Calculated properties

silicon-rich hydrogenated amorphous silicon nitride (SiN:H) with 13% H (modelled as Si52N56H16), reaction Si-H + HBr → Si-Br + H2 of one molecule with one Si-H bond, at one 1.48 Å bond picked as typical, with the attacked Si bonded to 1 H, 2 N and 1 Si, and the leaving H to 1 Si, in the product
functional: r2SCAN+rVV10
remark: the glass is a bond-switching model
Si–Br distance (attacked atom to the molecule's Br): 2.22 Å

W (#223), A15 structure, in tension along [100], other stresses relaxed
functional: r2SCAN
E (small strain): 575 GPa